Relaxed structures from a DFT study of Na on Zn's site at the perfect screw dislocation in ZnTe (F-43m)

They can include metastable forms and reference structures, such as a clean host or a free molecule. Learned potentials proposed many of the starting structures, and made any amorphous part.

The defect in the dipole's cell (NaTe288Zn287, charge +1), relaxed in r2SCAN:
576
Lattice="22.9788 -21.1906 2.1604 22.2197 21.1906 -2.162 0 0 17.2967" pbc="T T T"
Zn 32.451 11.061 -1.022
Te 14.897 10.064 -0.874
Zn 14.913 7.413 -0.756
Te 29.931 10.232 -0.809
Zn 17.397 10.945 -0.696
Te 17.391 13.597 -0.688
Zn 27.396 14.601 -0.667
Te 19.934 6.571 -0.571
Te 27.437 6.683 -0.605
Te 22.415 10.137 -0.606
Zn 24.905 11.05 -0.637
Te 24.9 13.699 -0.577
Zn 19.882 14.499 -0.568
Zn 22.42 7.488 -0.54
Zn 19.959 3.923 -0.383
Zn 27.444 4.044 -0.415
Te 19.857 17.153 -0.408
Zn 22.338 18.075 -0.368
Te 22.207 20.719 -0.069
Te 29.926 -0.394 0.045
Zn 43.86 0.418 0.007
Zn 25.09 0.479 0.04
Te 15.213 -0.556 0.149
Te 22.634 -0.464 0.051
Zn 17.658 0.371 0.052
Zn 22.719 -3.105 0.335
Te 6.099 3.153 0.346
Te 27.77 -3.927 0.452
Zn 30.279 -3.06 0.538
Zn 38.742 3.89 0.477
Zn 15.238 -3.17 0.558
Zn 8.554 4.094 0.643
Te 36.272 2.939 0.718
Te 8.593 6.716 0.766
Te 32.812 -7.523 0.863
Zn 12.75 -6.661 0.966
Te 12.746 -4.032 0.971
Zn 33.73 7.501 0.997
Te 11.118 10.131 1.028
Te 35.358 -4.189 1.095
Zn 11.128 7.479 1.132
Te 33.721 10.149 1.093
Zn 35.348 -6.817 1.166
Te 10.227 -7.482 1.252
Te 31.203 6.722 1.301
Zn 13.644 10.933 1.266
Te 13.688 2.941 1.412
Te 16.167 6.522 1.446
Zn 28.667 11.098 1.381
Zn 37.835 -3.394 1.498
Zn 31.193 4.107 1.467
Te 18.657 10.082 1.482
Te 26.172 10.196 1.515
Te 28.67 13.745 1.466
Zn 16.137 14.464 1.469
Zn 7.662 -3.08 1.551
Zn 16.176 3.86 1.634
Te 23.689 6.63 1.631
Zn 18.66 7.428 1.568
Zn 26.171 7.55 1.562
Zn 21.148 10.993 1.553
Te 21.142 13.646 1.593
Zn 23.632 14.557 1.601
Te 5.149 -3.938 1.671
Te 28.731 3.139 1.733
Te 37.628 -0.747 1.816
Te 21.241 3.056 1.814
Zn 23.712 3.985 1.813
Te 23.6 17.208 1.769
Te 7.412 -0.413 1.98
Zn 2.455 0.472 2.085
Te 18.916 -0.513 2.239
Te 26.37 -0.417 2.229
Na 32.426 0.073 2.183
Zn 13.82 0.311 2.209
Zn 21.369 0.422 2.179
Zn 40.221 0.45 2.266
Zn 28.829 0.518 2.34
Zn 9.681 0.691 2.443
Te 21.576 -18.135 2.482
Zn 24.068 -17.208 2.461
Te 23.994 -3.978 2.519
Zn 18.977 -3.152 2.533
Zn 4.834 4.042 2.519
Te 24.058 -14.562 2.637
Zn 26.473 -3.058 2.571
Te 39.998 3.036 2.633
Zn 19.035 -13.743 2.709
Zn 26.548 -13.637 2.698
Zn 21.529 -10.185 2.723
Te 21.53 -7.538 2.692
Zn 24.018 -6.625 2.679
Te 16.501 -4.063 2.711
Te 16.538 -14.65 2.841
Te 19.036 -11.096 2.799
Te 26.563 -10.987 2.752
Te 29.092 -7.416 2.808
Zn 16.512 -6.698 2.823
Te 31.689 -3.818 2.796
Te 9.865 3.251 2.834
Zn 29.061 -10.074 2.884
Zn 14.015 -10.2 3.027
Zn 31.61 -6.521 2.971
Zn 34.898 3.919 3.035
Te 14.011 -7.561 3.091
Te 35.001 6.572 3.1
Zn 11.504 -3.086 3.165
Te 35.218 -0.629 3.24
Zn 34.33 -3.228 3.279
Te 12.395 6.573 3.349
Zn 32.45 11.06 3.294
Te 36.622 -7.614 3.373
Te 11.643 -0.495 3.437
Te 32.49 2.981 3.41
Zn 8.964 -6.571 3.46
Zn 12.441 3.919 3.463
Zn 29.933 7.579 3.495
Te 14.9 10.065 3.462
Te 29.936 10.217 3.51
Te 8.971 -3.914 3.639
Zn 14.913 7.414 3.572
Zn 17.399 10.949 3.628
Te 17.396 13.6 3.64
Te 39.089 -4.073 3.74
Te 27.445 6.677 3.709
Te 22.414 10.14 3.718
Zn 24.904 11.052 3.687
Te 24.898 13.702 3.748
Zn 27.394 14.602 3.656
Te 19.934 6.573 3.753
Zn 22.419 7.491 3.782
Zn 19.885 14.507 3.762
Zn 41.575 -3.181 3.928
Zn 3.868 -3.071 3.874
Te 17.483 2.997 3.858
Zn 19.958 3.925 3.939
Zn 27.456 4.034 3.873
Te 19.856 17.158 3.921
Te 24.986 3.107 3.989
Zn 22.336 18.083 3.957
Te 3.716 -0.425 4.206
Zn 6.157 0.541 4.196
Te 41.494 -0.532 4.301
Zn 43.962 0.429 4.289
Zn 25.087 0.471 4.341
Te 22.234 20.726 4.257
Te 22.632 -0.466 4.366
Te 30.276 -0.346 4.429
Zn 17.657 0.371 4.376
Te 15.212 -0.556 4.473
Te 25.342 -18.085 4.593
Zn 20.303 -17.261 4.682
Te 20.245 -4.026 4.706
Zn 22.722 -3.107 4.656
Te 6.102 3.157 4.666
Zn 22.791 -13.698 4.81
Te 27.779 -3.938 4.751
Zn 30.238 -2.95 4.821
Te 20.295 -14.616 4.852
Te 27.812 -14.51 4.859
Te 22.795 -11.051 4.879
Zn 25.287 -10.136 4.904
Te 25.295 -7.488 4.852
Zn 20.264 -6.67 4.851
Zn 27.789 -6.584 4.936
Zn 15.236 -3.17 4.882
Zn 38.748 3.905 4.902
Zn 15.283 -13.745 5.044
Zn 17.775 -10.217 4.977
Te 17.775 -7.575 4.973
Zn 8.555 4.099 4.964
Zn 30.3 -13.607 5.061
Te 30.313 -10.966 5.071
Te 8.595 6.723 5.087
Te 15.275 -11.1 5.156
Te 32.835 -7.486 5.188
Te 36.2 3.121 5.191
Zn 32.83 -10.145 5.301
Zn 12.749 -6.662 5.287
Te 12.745 -4.033 5.294
Zn 33.72 7.502 5.301
Te 11.119 10.142 5.348
Te 33.716 10.151 5.411
Zn 35.366 -6.754 5.514
Te 35.412 -4.112 5.528
Zn 35.916 0.531 5.454
Zn 31.229 3.994 5.543
Zn 11.129 7.489 5.452
Te 10.226 -7.483 5.573
Te 31.217 6.649 5.592
Zn 13.64 10.95 5.594
Te 13.687 2.941 5.735
Zn 28.67 11.094 5.696
Te 16.167 6.523 5.772
Te 18.658 10.083 5.806
Te 26.175 10.193 5.835
Te 28.671 13.742 5.786
Zn 16.147 14.459 5.8
Zn 37.87 -3.176 5.934
Zn 7.661 -3.079 5.874
Zn 18.66 7.43 5.891
Zn 26.176 7.545 5.871
Zn 21.148 10.995 5.877
Te 21.143 13.648 5.921
Zn 23.631 14.561 5.927
Te 5.147 -3.935 5.996
Te 28.745 3.142 6.024
Zn 16.175 3.86 5.958
Te 23.691 6.63 5.951
Te 21.242 3.055 6.134
Zn 23.713 3.985 6.124
Te 23.597 17.212 6.095
Te 7.411 -0.411 6.303
Zn 2.474 0.475 6.411
Zn 28.816 0.507 6.413
Te 37.969 -0.582 6.547
Te 26.366 -0.425 6.525
Zn 13.818 0.311 6.532
Zn 21.373 0.421 6.497
Zn 40.355 0.442 6.519
Te 18.919 -0.512 6.561
Te 21.602 -18.13 6.795
Zn 24.083 -17.199 6.778
Te 24.004 -3.977 6.838
Zn 9.68 0.693 6.765
Zn 4.84 4.044 6.843
Zn 18.977 -3.152 6.855
Zn 26.49 -3.063 6.866
Te 24.064 -14.557 6.958
Zn 19.037 -13.736 7.042
Zn 26.551 -13.639 7.02
Zn 21.532 -10.182 7.045
Te 21.533 -7.535 7.013
Zn 24.022 -6.624 6.997
Te 16.501 -4.061 7.034
Te 40.098 3.042 6.961
Te 19.038 -11.09 7.123
Te 26.558 -10.993 7.075
Te 29.066 -7.44 7.13
Zn 16.511 -6.698 7.146
Te 31.582 -3.897 7.083
Te 16.535 -14.633 7.181
Zn 29.053 -10.089 7.209
Te 9.864 3.254 7.156
Zn 14.011 -10.199 7.348
Zn 31.574 -6.557 7.3
Te 14.01 -7.56 7.413
Te 34.35 -0.483 7.449
Zn 35.003 4.066 7.411
Zn 11.502 -3.085 7.488
Te 34.981 6.684 7.462
Zn 34.098 -3.149 7.58
Zn 32.448 11.06 7.613
Te 36.626 -7.596 7.709
Te 12.395 6.576 7.67
Zn 8.963 -6.57 7.781
Te 11.641 -0.495 7.76
Te 32.446 3.315 7.822
Zn 12.441 3.922 7.785
Zn 29.943 7.552 7.778
Te 14.9 10.069 7.785
Te 29.94 10.199 7.818
Zn 14.912 7.418 7.896
Te 8.969 -3.913 7.963
Te 27.449 6.674 8.024
Te 22.416 10.14 8.04
Zn 17.401 10.945 7.956
Zn 24.906 11.052 8.005
Te 17.4 13.594 7.971
Zn 27.395 14.604 7.977
Te 39.122 -4.09 8.091
Zn 32.247 0.781 8.12
Te 19.936 6.571 8.073
Zn 22.42 7.49 8.101
Te 24.9 13.702 8.071
Zn 19.886 14.508 8.091
Zn 3.865 -3.068 8.2
Te 17.483 2.995 8.181
Zn 27.459 4.035 8.162
Zn 41.589 -3.154 8.269
Te 24.991 3.108 8.302
Zn 19.958 3.923 8.259
Te 19.86 17.157 8.257
Zn 22.338 18.083 8.289
Te 3.721 -0.423 8.539
Zn 6.161 0.541 8.524
Te 41.56 -0.513 8.63
Zn 44.004 0.435 8.634
Zn 25.098 0.475 8.643
Te 22.248 20.725 8.607
Te 22.64 -0.463 8.684
Te 30.058 -0.406 8.713
Zn 17.655 0.37 8.697
Zn 36.532 0.357 8.748
Te 15.21 -0.556 8.796
Te 25.351 -18.081 8.914
Zn 20.359 -17.228 9.004
Te 20.249 -4.022 9.027
Zn 22.726 -3.104 8.972
Te 6.104 3.157 8.991
Zn 22.809 -13.68 9.134
Te 27.774 -3.926 9.08
Te 20.32 -14.591 9.176
Te 27.816 -14.508 9.183
Te 22.802 -11.037 9.203
Zn 25.293 -10.129 9.228
Te 25.293 -7.481 9.176
Zn 20.269 -6.664 9.172
Zn 15.236 -3.17 9.205
Zn 30.285 -3.068 9.182
Zn 38.774 3.91 9.182
Zn 17.784 -10.204 9.302
Te 17.78 -7.564 9.296
Zn 27.786 -6.579 9.259
Zn 8.557 4.098 9.289
Zn 15.29 -13.71 9.384
Zn 30.304 -13.607 9.386
Te 30.315 -10.968 9.395
Te 36.286 2.987 9.399
Te 8.596 6.721 9.412
Te 15.281 -11.072 9.483
Te 32.83 -7.486 9.509
Zn 32.833 -10.142 9.626
Zn 12.749 -6.661 9.61
Te 12.745 -4.032 9.617
Zn 33.711 7.56 9.667
Te 11.119 10.139 9.67
Zn 35.345 -6.668 9.811
Te 35.344 -4.023 9.801
Zn 11.13 7.487 9.776
Te 33.713 10.193 9.752
Te 10.225 -7.482 9.895
Zn 13.633 10.97 9.906
Zn 31.131 4.129 10.025
Te 31.19 6.746 9.955
Zn 28.673 11.092 10.003
Te 13.686 2.942 10.059
Te 16.169 6.518 10.093
Te 18.665 10.072 10.128
Te 28.673 13.74 10.103
Zn 16.13 14.466 10.115
Zn 37.839 -3.181 10.229
Zn 7.658 -3.079 10.2
Zn 18.664 7.42 10.215
Zn 26.175 7.547 10.187
Te 26.177 10.192 10.154
Zn 21.152 10.992 10.202
Te 21.147 13.644 10.247
Te 5.144 -3.934 10.321
Zn 16.176 3.856 10.281
Te 23.691 6.63 10.271
Zn 23.635 14.557 10.253
Te 28.7 3.167 10.365
Zn 23.713 3.985 10.438
Te 23.598 17.209 10.426
Te 21.242 3.056 10.454
Te 7.403 -0.412 10.637
Zn 2.483 0.475 10.749
Te 37.849 -0.571 10.771
Zn 21.369 0.421 10.81
Zn 40.281 0.394 10.798
Zn 28.779 0.556 10.809
Te 18.916 -0.512 10.882
Te 26.347 -0.42 10.851
Zn 13.819 0.312 10.856
Te 21.629 -18.122 11.123
Zn 24.101 -17.193 11.105
Zn 9.675 0.689 11.098
Te 23.994 -3.976 11.162
Zn 18.981 -3.151 11.178
Zn 26.474 -3.063 11.194
Zn 4.844 4.043 11.17
Te 24.071 -14.552 11.283
Zn 26.556 -13.638 11.345
Te 21.531 -7.532 11.338
Zn 24.019 -6.624 11.322
Te 40.092 3.018 11.26
Zn 19.047 -13.729 11.364
Te 19.041 -11.084 11.447
Te 26.556 -10.994 11.399
Zn 21.534 -10.178 11.37
Te 16.504 -4.057 11.358
Te 31.569 -3.924 11.434
Te 16.549 -14.629 11.498
Zn 29.05 -10.097 11.532
Te 29.053 -7.449 11.454
Zn 16.515 -6.692 11.471
Te 9.861 3.251 11.483
Zn 31.561 -6.587 11.623
Zn 35.024 3.967 11.645
Zn 14.017 -10.183 11.679
Te 14.013 -7.547 11.74
Te 34.227 -0.5 11.739
Zn 11.504 -3.085 11.812
Te 34.992 6.612 11.751
Zn 34.072 -3.096 11.926
Te 36.606 -7.57 12.006
Te 12.392 6.572 11.995
Zn 32.446 11.08 11.956
Zn 8.965 -6.571 12.104
Te 11.642 -0.495 12.085
Zn 12.439 3.919 12.11
Zn 29.906 7.617 12.132
Te 14.898 10.063 12.091
Te 32.447 3.288 12.158
Zn 14.911 7.413 12.213
Te 29.927 10.247 12.155
Te 8.971 -3.914 12.285
Zn 17.401 10.932 12.27
Zn 24.911 11.046 12.331
Te 17.403 13.579 12.271
Zn 27.4 14.596 12.299
Te 39.095 -4.08 12.399
Te 19.938 6.569 12.401
Te 27.431 6.694 12.355
Zn 22.424 7.485 12.427
Te 22.42 10.134 12.365
Te 24.904 13.696 12.395
Zn 19.883 14.507 12.411
Zn 3.864 -3.07 12.528
Te 17.486 2.995 12.506
Zn 27.421 4.059 12.51
Zn 41.568 -3.154 12.587
Zn 32.227 0.749 12.564
Te 24.968 3.111 12.631
Zn 19.963 3.921 12.586
Te 19.85 17.16 12.574
Zn 22.328 18.083 12.612
Te 41.502 -0.513 12.943
Te 3.707 -0.427 12.885
Zn 36.392 0.368 12.909
Zn 6.148 0.538 12.86
Te 22.616 -0.467 13.006
Zn 17.661 0.37 13.024
Zn 43.959 0.427 12.954
Zn 25.061 0.478 12.963
Te 22.179 20.723 12.951
Te 15.214 -0.553 13.12
Te 30.001 -0.405 13.065
Te 25.357 -18.081 13.244
Zn 20.35 -17.242 13.318
Zn 22.723 -3.107 13.302
Te 6.098 3.154 13.323
Te 20.246 -4.025 13.354
Te 27.745 -3.937 13.409
Te 20.317 -14.6 13.499
Te 27.816 -14.511 13.509
Zn 22.805 -13.687 13.457
Te 22.797 -11.042 13.528
Te 25.283 -7.487 13.502
Zn 20.267 -6.668 13.5
Zn 15.239 -3.167 13.53
Zn 30.242 -3.078 13.502
Zn 38.778 3.898 13.467
Zn 17.78 -10.21 13.627
Zn 25.288 -10.135 13.552
Te 17.777 -7.569 13.622
Zn 27.775 -6.592 13.585
Zn 8.553 4.093 13.617
Zn 15.288 -13.727 13.695
Zn 30.303 -13.613 13.711
Te 30.311 -10.974 13.72
Te 36.286 2.973 13.682
Te 8.591 6.716 13.74
Te 15.277 -11.085 13.806
Te 32.824 -7.505 13.832
Zn 12.752 -6.655 13.938
Te 12.747 -4.027 13.943
Zn 32.83 -10.159 13.951
Zn 33.73 7.52 13.968
Te 11.113 10.129 13.999
Zn 35.34 -6.691 14.133
Te 35.33 -4.045 14.116
Zn 11.126 7.478 14.103
Te 33.72 10.165 14.068
Te 10.226 -7.467 14.227
Zn 13.637 10.932 14.222
Zn 31.121 4.177 14.319
Te 31.185 6.78 14.27
Te 13.687 2.942 14.383
Te 16.167 6.522 14.415
Zn 28.666 11.103 14.351
Te 28.671 13.748 14.437
Zn 16.135 14.414 14.417
Zn 37.808 -3.192 14.537
Zn 7.663 -3.083 14.523
Zn 18.662 7.425 14.54
Zn 26.171 7.547 14.532
Te 18.659 10.079 14.454
Te 26.174 10.193 14.488
Zn 21.15 10.988 14.524
Te 5.15 -3.941 14.642
Zn 16.176 3.859 14.605
Te 23.689 6.628 14.603
Te 21.145 13.641 14.565
Zn 23.635 14.553 14.573
Te 28.691 3.199 14.689
Te 23.6 17.204 14.74
Te 21.242 3.054 14.787
Zn 23.712 3.984 14.782
Te 37.752 -0.555 14.95
Te 7.412 -0.415 14.957
Zn 40.199 0.399 15.095
Zn 2.432 0.468 15.086
Zn 28.673 0.594 15.103
Te 18.921 -0.512 15.212
Te 26.286 -0.427 15.175
Zn 13.821 0.312 15.181
Zn 21.377 0.42 15.151
Te 21.616 -18.128 15.445
Zn 24.091 -17.2 15.428
Zn 9.68 0.69 15.419
Te 23.993 -3.979 15.495
Zn 18.979 -3.151 15.505
Zn 26.476 -3.068 15.539
Zn 4.828 4.035 15.498
Te 24.065 -14.558 15.608
Te 40.07 3.017 15.574
Zn 19.042 -13.736 15.683
Zn 26.55 -13.646 15.669
Te 26.547 -11.002 15.724
Zn 21.532 -10.182 15.696
Te 21.53 -7.536 15.665
Zn 24.018 -6.626 15.653
Te 16.502 -4.06 15.683
Te 31.53 -3.964 15.746
Te 16.545 -14.64 15.814
Te 19.039 -11.09 15.771
Te 29.037 -7.464 15.781
Zn 16.514 -6.696 15.796
Te 9.864 3.251 15.808
Zn 29.041 -10.111 15.856
Zn 31.547 -6.625 15.943
Zn 35.04 3.931 15.941
Zn 14.016 -10.191 16.001
Te 14.012 -7.554 16.064
Zn 11.505 -3.084 16.139
Te 34.994 6.584 16.071
Zn 34.034 -3.214 16.227
Te 36.612 -7.616 16.313
Te 12.394 6.571 16.321
Zn 8.964 -6.566 16.437
Te 11.644 -0.494 16.411
Te 32.441 3.328 16.426
Zn 12.441 3.918 16.435
Zn 32.039 0.82 16.502
Zn 29.916 7.597 16.48
Te 8.973 -3.911 16.613
Te 34.084 -0.625 16.55
Te 39.118 -4.13 16.655
Zn 3.868 -3.076 16.847
Te 17.483 2.996 16.83
Zn 41.567 -3.17 16.914
Te 24.982 3.109 16.968
Zn 36.412 0.429 17.05
Te 3.715 -0.431 17.189
Zn 6.155 0.538 17.173
Te 41.339 -0.522 17.303
Te 25.336 -18.087 17.574
Zn 20.335 -17.247 17.635
Te 20.243 -4.026 17.679
Te 20.31 -14.606 17.821
Te 27.806 -14.517 17.835
Zn 22.8 -13.69 17.781
Te 25.292 -7.484 17.83
Zn 20.264 -6.67 17.825
Te 22.798 -11.045 17.854
Zn 25.289 -10.133 17.88
Te 17.775 -7.574 17.947
Zn 27.786 -6.581 17.92
Zn 15.284 -13.739 18.013
Zn 30.294 -13.622 18.038
Te 30.301 -10.983 18.045
Zn 17.777 -10.216 17.95
Te 15.275 -11.095 18.128
Zn 32.818 -10.176 18.282
